Simulation summary

Task: estimate the HSE06 ΔSCF on r2SCAN+rVV10 geometries result for a Si atom (in a molecule with no bond to the surface; bonded to O and 3 C) of intact adsorbed SiMe3(OEt) on (OH + H)/Si(100)-(2×1) (one pair per dimer, all OH on one side of the row) (coverage 0.85 per nm²) (remark: not checked against measurements; the surface is metastable, as it has a lower form).
Answer: core-level Si 2p3/2 binding-energy shift (relative to Si bonded to O and 3 C in gaseous SiMe3(OEt)) 0.00 eV

Task: estimate the r2SCAN ΔSCF on r2SCAN+rVV10 geometries result for a Si atom (in Cl3Si; bonded to 3 Cl, and to O of the surface) of reacted SiCl4 (split into Cl3Si (on O) and Cl (on La)) on hydroxyl-covered hexagonal La2O3(0001) bearing 10.0 OH groups per square nanometer (coverage 0.83 per nm²) (remark: not checked against measurements; one of several forms of this termination; the surface is metastable, as it has a lower form; other products may be lower; a little less sure, as it converged slowly).
Answer: Si 2p3/2 core-level shift with respect to Si bound to 4 Cl atoms in gaseous SiCl4 -3.48 eV and screening contribution to the Si 2p3/2 binding energy shift with respect to Si bound to 4 Cl atoms in gaseous SiCl4 -0.93 eV

Q: What does r2SCAN ΔSCF on r2SCAN+rVV10 geometries give for a Si atom (in F2Si; bonded to 2 F, and to 2 O of the surface) of the adsorbed product of the step O-H* + O-SiF3* → (O)2SiF2* + HF (earlier: SiF4 binds at O-H and loses F as HF) on amorphous SiO2 with 4.1 OH per nm² (coverage 0.69 per nm²) (remark: not checked against measurements; one small patch, and a learned potential made the glass; the surface is metastable, as it has a lower form; the product may have lower forms)?
A: The Si 2p3/2 core-level shift with respect to Si bound to 4 F atoms in gaseous SiF4 is -1.79 eV, the initial-state part of BE(Si 2p3/2) − BE(2p3/2 of Si bonded to 4 F in SiF4 gas) is -0.41 eV and the screening contribution to the Si 2p3/2 binding energy shift with respect to Si bound to 4 F atoms in gaseous SiF4 is -1.38 eV.

Q: What does RPBE ΔSCF on r2SCAN+rVV10 geometries give for a Si atom (in C8H20N2Si; bonded to 2 N, and to 2 Ir of the surface) of reacted SiH2(NHtBu)2 (split into C8H20N2Si (on Ir) and 2 × H (on Ir)) on pristine iridium (111) substrate (coverage 0.63 per nm²) (remark: not checked against measurements; other products may be lower)?
A: The core-level Si 2p3/2 binding-energy shift (relative to Si bonded to 2 H and 2 N in gaseous SiH2(NHtBu)2, after adding the adsorbate-free surface's work function) is -0.88 eV.

Task: estimate the PBEsol ΔSCF on r2SCAN+rVV10 geometries result for a Si atom (in H8NSi3; bonded to 3 H and N, and to Cu of the surface) of reacted trisilylamine (split into H8NSi3 (on Cu and O) and H (on Cu)) on clean Cu2O(111) (coverage 0.81 per nm²) (remark: not checked against measurements; another termination may be more stable; the surface is metastable, as it has a lower form; other products may be lower).
Answer: ΔEB(Si 2p3/2) relative to gaseous SiH3(NSi2H6) (reference Si bound to 3 H and N) -0.56 eV

Q: What does HSE06 ΔSCF on r2SCAN+rVV10 geometries give for a Si atom (in Cl5H5HfN3Si2; bonded to 2 N, 2 Cl and Si) of the adsorbed product of the step Hf-N-H* + Si2Cl6 → Hf-N-Si(SiCl3)Cl2* + HCl (earlier: HfCl4 binds at N-H and loses Cl as HCl, then NH3 replaces the grafted group's Cl with NH2, releasing HCl (three times); SiCl3 = trichlorosilyl) on β-Si3N4(0001) surface with 6.0 NH2 and 6.0 NH groups per nm² (coverage 0.67 per nm²) (remark: not checked against measurements; the product may have lower forms)?
A: The Si 2p3/2 binding energy shift relative to Si bonded to 3 Cl and Si in gas-phase Si2Cl6 is -4.28 eV.

Task: estimate the RPBE ΔSCF on r2SCAN+rVV10 geometries result for a Si atom (in SiH3; bonded to 3 H, and to O of the surface) of the adsorbed product of the step SiH3(NiPr2) → SiH3* + NiPr2* on p(2×1)-O/Mo(110) (0.5 ML, threefold hollow) (coverage 0.89 per nm²) (remark: not checked against measurements; the product may have lower forms).
Answer: ΔBE(Si 2p3/2) vs. Si bonded to 3 H and N in SiH3(NiPr2)(g) (adsorbate-free surface work function added) -0.07 eV

Task: estimate the r2SCAN ΔSCF on r2SCAN+rVV10 geometries result for a Si atom (in C6H15O3Si; bonded to 3 O, and to O of the surface) of reacted Si(OEt)4 (split into C6H15O3Si (on Hf and O) and C2H5O (on Hf)) on fluorinated monoclinic HfO2(001) with 7.6 × 10¹⁴ bridging F atoms/cm² (coverage 0.95 per nm²) (remark: not checked against measurements; one of several forms of this termination; the surface is metastable, as it has a lower form; other products may be lower).
Answer: core-level Si 2p3/2 binding-energy shift (relative to Si bonded to 4 O in gaseous Si(OEt)4) 0.90 eV, initial-state part of the Si 2p3/2 shift (relative to Si bonded to 4 O in gaseous Si(OEt)4) 1.97 eV and final-state (screening) part of the Si 2p3/2 shift (relative to Si bonded to 4 O in gaseous Si(OEt)4) -1.07 eV

Task: estimate the r2SCAN ΔSCF on r2SCAN+rVV10 geometries result for a Si atom (in a molecule with no bond to the surface; bonded to C and 3 Cl) of intact adsorbed Si(nPr)Cl3 on pristine copper (111) substrate (coverage 1.14 per nm²) (remark: not checked against measurements; at best metastable, as a reacted form is lower; a charge-transfer final state, so the main line may lie higher).
Answer: core-level Si 2p3/2 binding-energy shift (relative to Si bonded to C and 3 Cl in gaseous Si(nPr)Cl3, after adding the adsorbate-free surface's work function) -1.09 eV and final-state (screening) part of the Si 2p3/2 shift (relative to Si bonded to C and 3 Cl in gaseous Si(nPr)Cl3, after adding the adsorbate-free surface's work function) -1.81 eV

Q: What does HSE06 ΔSCF on r2SCAN+rVV10 geometries give for a Si atom (in Cl4Si2; bonded to 2 Cl and Si, and to N of the surface; one of 2 alike) of reacted Si2Cl6 (split into Cl4Si2 (on Ga and N) and 2 × Cl (on Ga)) on clean GaN(10-10) (coverage 1.01 per nm²) (remark: not checked against measurements; other products may be lower)?
A: The Si 2p3/2 binding energy shift relative to Si bonded to 3 Cl and Si in gas-phase Si2Cl6 is -1.75 eV.

Task: estimate the r2SCAN ΔSCF on r2SCAN+rVV10 geometries result for a Si atom (in C3H9Si; bonded to 3 C, and to F of the surface) of reacted SiMe3Cl (split into C3H9Si (on F) and Cl (on Al)) on F-covered AlN(0001) (3 F per 4 topmost Al) (coverage 1.00 per nm²) (remark: not checked against measurements; the slab has an unscreened polarization field; other products may be lower).
Answer: Si 2p3/2 binding energy shift relative to Si bonded to 3 C and one Cl in gas-phase SiMe3Cl 0.23 eV, initial-state part of the Si 2p3/2 shift relative to Si bonded to 3 C and Cl in gaseous SiMe3Cl 0.84 eV and final-state effect in the Si 2p3/2 core-level binding energy shift with respect to Si coordinated to 3 C and Cl in gas-phase TMCS -0.61 eV

Q: What does PBEsol ΔSCF on r2SCAN+rVV10 geometries give for a Si atom (bonded to 2 N and 2 C) of intact adsorbed SiMe2(NMe2)2 on adsorbate-free β-Ga2O3(010) (coverage 0.73 per nm²) (remark: not checked against measurements; the surface is metastable, as it has a lower form; at best metastable, as a reacted form is lower)?
A: The silicon 2p3/2 binding energy minus that of silicon bonded to 2 nitrogen and 2 carbon atoms in gaseous SiMe2(NMe2)2 is 2.07 eV.

Q: What does r2SCAN ΔSCF on r2SCAN+rVV10 geometries give for a Si atom (bonded to O and 3 C) of intact adsorbed SiMe3(OMe) on clean m-ZrO2(-111) (coverage 0.75 per nm²) (remark: not checked against measurements; at best metastable, as a reacted form is lower)?
A: The core-level Si 2p3/2 binding-energy shift (relative to Si bonded to O and 3 C in gaseous SiMe3(OMe)) is 0.35 eV, the initial-state part of the Si 2p3/2 shift (relative to Si bonded to O and 3 C in gaseous SiMe3(OMe)) is 1.39 eV and the final-state (screening) part of the Si 2p3/2 shift (relative to Si bonded to O and 3 C in gaseous SiMe3(OMe)) is -1.04 eV.

Task: estimate the RPBE ΔSCF on r2SCAN+rVV10 geometries result for a Si atom (bonded to 3 Cl, and to N of the surface) of intact adsorbed Si2Cl6 on distorted form of the adsorbate-free c-TaN(100) surface (coverage 0.65 per nm²) (remark: not checked against measurements; the thin slab distorts; the surface is metastable, as it has a lower form; partly dissociated, with a bond stretched by over 18%; the slab is probably too thin, so it may be 0.4 eV off).
Answer: work-function-corrected Si 2p3/2 BE shift (adsorbate-free surface Φ added) relative to Si bonded to 3 Cl and Si in gas-phase Si2Cl6 -4.85 eV